{"compound": "γ-TiCu", "space_group": "P4/nmm", "system": "-2.4% biaxial strain in the (100) plane", "method": "optB88-vdW", "density of electronic states g(E) within roughly 0.2 eV on either side of the Fermi level [states/eV per atom]": 0.622, "average Fermi velocity [10⁵ m/s]": 3.792, "total energy per atom referenced to zero strain [meV atom⁻¹]": 9.324, "mean in-plane normal stress in the tension-positive convention [GPa]": -4.253}
{"compound": "PRhF6", "space_group": "R-3", "method": "HISS", "net magnetic moment μ [μB per atom]": 0.25}